r2SCAN molecular dynamics predicts that a recoiling Si atom in disilicon dinitride oxide (Si₂N₂O) (sinoite structure, axes c < b < a, bonded to 3 N and 1 O, 200-atom cell at 0 K, kicked about 3° off [010], 31° from pointing at a bonded neighbour, on a line that passes 0.9 Å from the N atom 1.5 Å ahead) has a greatest distance of the primary recoil atom from its original site for an initial kinetic energy of 42.8 eV of 5.72 Å, a greatest distance of the primary recoil atom from its original site for an initial kinetic energy of 46.9 eV of 6.11 Å and a greatest distance of the primary recoil atom from its original site for an initial kinetic energy of 51.4 eV of 6.52 Å.
RPBE on r2SCAN geometries gives dissolved Cd in ruthenium monosilicide (RuSi) [No. 221] (rich limits set by the pure elements or spontaneous vacancies, ignoring other compounds) (remark: the same calculation in r2SCAN missed its lab check; may not be converged with the cell's size; this route is in doubt) a Ru-rich equilibrium activation enthalpy of diffusion via V_Ru, with its most stable site as the zero of energy of 6.38 eV, an equilibrium activation energy for diffusion by the Si vacancy mechanism, relative to its most stable site (Ru-rich limit) of 2.02 eV, an equilibrium activation energy for diffusion by the Ru vacancy mechanism, relative to its most stable site (Si-rich limit) of 4.97 eV and a Si-rich equilibrium activation enthalpy of diffusion via V_Si, with its most stable site as the zero of energy of 2.49 eV.
CCSD(T)//ωB97X-D3(BJ) gives the gas-phase ligand exchange TaH2Cl3 + SiH4 → TaH3Cl2 + SiH3Cl (remark: not checked against measurements) a ΔH_rxn at 298 K of 61.6 kJ mol⁻¹.
r2SCAN-D4//ωB97X-D3(BJ) predicts that the gas-phase dissociative ionization e⁻ + TeMe(NiPr2) → Te(NiPr2)⁺ + CH3 + 2 e⁻ (remark: not checked against measurements; a ground state's spin is unsure) has a minimum energy thermochemically required for the reaction at 0 K of 8.82 eV.
r2SCAN meta-GGA gives an O atom (bonded to 2 Ga and 1 Zn at 1.83 to 2.14 Å) in amorphous gallium zinc oxide with an atomic Ga:Zn ratio of 2:1 (defect-free, quenched sample 6) (remark: such values missed their lab check; a learned potential made the glass; the sign means little, as η is near 1) a NQCC C_Q for ¹⁷O of 3.60 MHz and a quadrupole asymmetry parameter η of 0.91.
r2SCAN+rVV10 gives Sn-substituted Pca2₁ HfO₂, 6.25% of cation sites (clamped to the polar phase's (001) plane at +2% biaxial strain, in its own lowest orientation, one quasi-random Hf30Sn2O64 cell) a CN_eff(Sn) of 6.0, a mean bond length around Sn of 2.097 Å, a CN_eff(Hf) of 6.6, a mean bond length around Hf of 2.136 Å, a CN_eff(O) of 3.3 and a mean bond length around O of 2.134 Å.
r2SCAN + Kubo-Greenwood on PBEsol geometries gives randomly placed Ti atoms on Al sites in titanium trialuminide (Al₃Ti) [No. 139] (D022 structure, 12.0 per 100 lattice sites, or 16% of the Al sites, begun with parallel moments, atoms at rest, averaged over directions) (remark: from only two cells; this functional tends to overestimate metals' moments; relaxed without spin) a residual resistivity ρ_↑ of the spin channel parallel to the initial magnetic moments of 430 micro-ohm cm and a spin-down residual resistivity (spin antiparallel to the initial moments) of 360 micro-ohm cm.
r2SCAN meta-GGA gives the hydrogen-hydrogen pair (Hᵢ–Hᵢ) in wurtzite beryllium oxide [No. 186] (charge 0, C3v symmetry, atom: one of the defect's two H, with 1 H and 3 Be as neighbours) a largest eigenvalue of the on-site force-constant matrix (all other atoms held fixed) of 44.7 eV/Å², a self-force constant along the middle principal axis with the rest of the lattice frozen of 7.10 eV/Å², a minimum principal value of the onsite force-constant tensor Φii (all other atoms clamped) of 7.08 eV/Å² and a harmonic zero-point energy difference (H minus D) of 100 meV.
HSE06 hybrid DFT predicts that the copper-lanthanum pair (Cuᵢ–La_Hf) in monoclinic hafnium oxide (charge +1, spin 1/2, about C1 symmetry, nucleus: Hf with 7 O at 2.05 to 2.23 Å and 1 Cu at 2.56 Å, 2.56 Å from the atom with the most spin) has a net spin within the atom's Voronoi cell of -0.006 electrons and a d contribution to the site's PAW-sphere spin magnetisation of -0.005 electrons.
DD-PBE0 on HSE06 geometries predicts that the tin-iron pair (SnGa–FeGa) in hexagonal gallium nitride (charge +1, spin 5/2, about Cs symmetry, nucleus: Ga with 4 N at 1.95 Å, 3.18 Å from the atom with the most spin) has a CQ(⁶⁹Ga) of 2.18 MHz and a net spin within the atom's Voronoi cell of 0.011 electrons.
HSE06 hybrid DFT gives the fluorine interstitial (Fᵢ) in magnesium cadmium telluride (Mg₃CdTe₄) [No. 215] (an ordered alloy) a nearest-neighbour F–Mg distance, charge state +1 of 1.91 Å and a nearest-neighbour F–Mg distance, charge state -1 of 2.05 Å.
RPBE//rev-vdW-DF2 predicts that CH₃N(CH)CHC(CH₂)O(ads) → CH₃NCHC(CH₂)O(ads) + CH(ads) on NiSi(010) (Ni–Si termination, axis order b < a < c) (remark: not checked against measurements) has a ΔrE for separately adsorbed species of -0.53 eV.
HSE06 hybrid DFT predicts that the scandium-gallium pair (ScMg–GaMg) in magnesium oxide (MgO) [No. 225] (charge -1, spin 1/2, about C2v symmetry, nucleus: O with 5 Mg at 2.04 to 2.15 Å and 1 Ga at 2.19 Å, 4.54 Å from the atom with the most spin, mean of 2 alike) has a Np↑ − Np↓ in the atom's PAW sphere of -0.005 electrons.
r2SCAN+rVV10//rev-vdW-DF2 gives the reaction Si3H8* → SiH3SiHSiH3* + H* on Si-terminated NiSi2(111) precovered with 7.8 CO per nm² (1.15 nm² cell) (remark: the same calculation in rev-vdW-DF2 missed its lab check on clean surfaces' barriers; the surface itself rearranges; the layer rearranges into a lower form than its reference; an adsorbed state may be short-lived; the layer has a lower arrangement that the search missed; counts from the reactant's rearranged layer; the top may be too high, as its layer is in a higher form than the reactant's; the layer is metastable) an ETS − EIS, with the adsorbed reactant as initial state of 0.89 eV.
B3LYP-D4/C-PCM gives the reaction intermediate for oxidation of the Ge-Sn bond in GeH₂(OH)-SnH₃ (GeSn cluster) by aqueous H₂O₂ (3 further explicit waters, etchant at 1 mol/L, multistep oxidation; at this point: adduct) a Ge–Sn distance to the leaving group of 2.629 Å.
r2SCAN+rVV10 predicts that layered hexagonal (held flat) GaN with Sr on 12.5% of the cation sites and Sn on 12.5% of the cation sites (stress-free, one quasi-random Ga36Sr6Sn6N48 cell) (remark: not checked against measurements) has an a lattice parameter of 3.465 Å and a c-axis length of 4.808 Å.